First-principles data

1. conversion of one adsorbed N$_{2}$H$_{4}$ to 2 adsorbed NH$_{2}$ species on the iridium (211) surface precovered by NH at an areal density of 9.1 per nm², simulation cell of 1.09 nm² in the surface plane: harmonic transition-state theory on RPBE//rev-vdW-DF2 (remark: the layer rearranges into a higher form than its reference, and a lower one may exist; the barrier may be too high, as the path starts above the reactants' lowest state; the saddle has no imaginary mode on a rigid slab; the barrier may be too low, as DFT didn't follow the whole path) log10 of the site-normalized backward rate constant in s⁻¹ at unit coverages, 300 °C -3.5
2. rearranged form of hydroxylated tetragonal SrTiO3(001), SrO-ended, with OH that bridge two Sr and lattice OH, after replacing 3.3 OH per nm² by Br, reaction OH(surface) + 1/2 Br2(g) → Br(surface) + 1/2 O2(g) + 1/2 H2(g), 1.21 nm² cell: HSE06//r²SCAN+rVV10 (remark: not checked against measurements) avg. reaction energy, zero to current coverage 1.00 eV
3. diamond (carbon), Be$_{\mathrm{C}}$–Mg$_{\mathrm{C}}$ pair, charge -1, spin 1/2, about Cs symmetry, nucleus: Mg with 1 Be at 1.91 Å and 8 C at 1.94 to 2.57 Å, part of the defect, 2.01 Å from the atom with the most spin: DD-PBE0 on HSE06 geometries ²⁵Mg NQCC 17.2 MHz, Voronoi atomic spin population ρ 0.049 electrons
4. reactant complex of the gas-phase oxidative addition Rh(Me-amd)(CO) + H$_{2}$S → RhH(Me-amd)(SH)(CO) (Me-amd = N,N'-dimethylacetamidinate), singlet; Me-amd: N,N'-dimethylacetamidinate: r²SCAN-D4//ωB97X-D3(BJ) (remark: not checked against measurements) 298 K enthalpy referenced to the isolated reactants -137.8 kJ/mol
5. reaction CCHCH$_{2}$O* + O* → CCHCHO* + OH* on the Pt(111) surface: r²SCAN+rVV10//rev-vdW-DF2 (remark: the same calculation in rev-vdW-DF2 missed its lab check) E$_{TS}$ − E$_{IS}$, with the reactants adsorbed separately as the initial state 1.39 eV
6. rs-AlN with 12.5 cation% Li and 12.5 cation% Ta, fully relaxed, single Al$_{36}$Li$_{6}$Ta$_{6}$N$_{48}$ SQS: DFT (LDA) (remark: the same calculation in r2SCAN+rVV10 missed its lab check) ΔE vs. wurtzite (B4) -81.6 meV per formula unit
7. wurtzite AlN (P63mc), Ca on Al's site next to Zr on Al's site, charge -1, spin 1/2, about Cs symmetry, nucleus: Al with 4 N at 1.89 to 1.90 Å, 5.29 Å from the atom with the most spin: PBEsol on HSE06 geometries (remark: the isotropic part lacks core polarization) isotropic component of the aluminum-27 hyperfine interaction 12.2 MHz, b(²⁷Al) = (A$_{∥}$ − A$_{iso}$)/2 0.40 MHz
8. gas-phase protolysis SiH(N(CH3)2)3 + HCl → SiHCl(N(CH3)2)2 + HN(CH3)2: ωB97M-V//ωB97X-D3(BJ) (remark: this method missed its lab check on activation energies) enthalpy of the singlet transition state relative to the separated reactants at 298 K 1.3 kJ/mol
9. Si(100)-(2×1):H with H–Si–Si–H dimers, C atom (in C5H7CuO2; bonded to H and 2 C) of the adsorbed product of the step Si-H* + Cu(acac)2 → Si-Cu(acac)* + Hacac, coverage = 0.85/nm2: r²SCAN ΔSCF on r²SCAN+rVV10 geometries (remark: its lab check passed, but had no case like this; the product may have lower forms) binding energy E$_{b}$ of the carbon 1s level with respect to the vacuum level of the surface without adsorbates (calibrated to one measured line) 288.58 eV
10. the reaction Co(tmeda)Cl2(g) + HCHO(g) → Co(s) + CH3N(CH3)CHCHN(CH3)CH3(g) + CO(g) + H2(g) + 2 HCl(g), tmeda: tetramethylethylenediamine: r²SCAN+rVV10//rev-vdW-DF2 (remark: this method missed its lab check, putting depositions too far uphill) ΔE$_{rxn}$ (electronic) 3.14 eV, Gibbs reaction energy at 200 °C, all gases at 1 bar each 0.71 eV, Gibbs reaction energy at 300 °C, all gases at 1 bar each 0.29 eV, Gibbs reaction energy at 400 °C, all gases at 1 bar each -0.12 eV
11. SiH$_{3}$N(CH$_{3}$)$_{2}$* → N(CH$_{3}$)$_{2}$* + SiH$_{3}$* on F-precovered, Si-terminated TaSi$_{2}$(10$\bar{1}$2) (15.7 F/nm²), simulation cell of 1.53 nm² in the surface plane: harmonic transition-state theory on r²SCAN+rVV10//rev-vdW-DF2 (remark: the same calculation in rev-vdW-DF2 missed its lab check on clean surfaces' barriers; the layer has a lower arrangement that the search missed; the barrier may be too high, as the path starts above the reactants' lowest state; the surface itself rearranges; counts from the reactant's rearranged layer; the top may be too high, as its layer is in a higher form than the reactant's; the search may have missed a lower arrangement of the layer; may include a further rebuilding of the surface; only an estimate, as no saddle converged; may be too fast, as any rise to the separated fragments isn't counted) log10 of the probability of reaction per impinging gas molecule at 300 °C, provided the layer does not block it -17.2
12. ditantalum silicide (I4/mcm, no. 140), isolated [001] nanowire with a diameter of 0.85 nm, made, periodic Ta$_{12}$Si$_{6}$ cell of 18 atoms, current parallel to the wire, at 300 K: RPBE on rescaled r²SCAN geometries (remark: not checked against measurements; functionals differ widely on its moments) ballistic conductance G$_{b}$ with E$_{F}$ shifted by -0.2 eV 3.09 G₀, ballistic conductance G$_{b}$ with E$_{F}$ shifted by -0.1 eV 2.73 G₀, ballistic conductance G$_{b}$ with E$_{F}$ shifted by +0.1 eV 2.41 G₀, ballistic conductance G$_{b}$ with E$_{F}$ shifted by +0.2 eV 2.62 G₀
13. amorphous Ta$_{3}$N$_{5}$ with one added Co atom, q = +3, midgap Fermi level, mean over the most stable site in each supercell: DD-PBE0 on r²SCAN geometries (remark: not checked against measurements; a learned potential made the glass; an electronic state is unsure; the glass settled further in some cells) E$_{sol}$ vs. isolated Co atom -5.07 eV
14. reaction Ni(dmap)2* → Ni(dmap)* + dmap* on Al/Ni-terminated NiAl(110) precovered with 1.8 dmap per nm², 1.64 nm² cell, dmap: 1-dimethylamino-2-propoxide: harmonic transition-state theory on optB88-vdW//rev-vdW-DF2 (remark: the same calculation in rev-vdW-DF2 missed its lab check on clean surfaces' barriers; the layer rearranges into a higher form than its reference, and a lower one may exist; the search may have missed a lower arrangement of the layer; DFT didn't follow the whole path; may be too fast, as any rise to the separated fragments isn't counted) log10 of the forward rate coefficient in s⁻¹ at 200 °C 3.8, log10 of the forward rate coefficient in s⁻¹ at 300 °C 5.3, log10 of the forward rate coefficient in s⁻¹ at 400 °C 6.4
15. gas-phase formation of MoO(OH)$_{4}$ and HCl from MoO(OH)$_{3}$Cl and H$_{2}$O by protonolysis: ωB97X-D3(BJ) ΔS‡(298 K, 1 bar) relative to separated reactants on the singlet surface -158.6 J/(mol K), ΔZPVE from the separated reactants to the singlet TS 0.2 kJ/mol
16. a-InGaZnO (In:Ga:Zn = 2:1:1), O atom (bonded to 3 In and 1 Zn; 2.33 Å from the defect) at an O vacancy (charge +2; the missing O was bonded to 3 In and 1 Ga; nearest metals In at 2.2 Å, In at 2.3 Å, Ga at 2.4 Å, In at 2.5 Å and In at 3.3 Å): DFT-r2SCAN (remark: such values missed their lab check; a learned potential made the glass) ¹⁷O quadrupolar coupling constant C_Q -3.09 MHz, asymmetry η$_{Q}$ of the quadrupole coupling tensor 0.43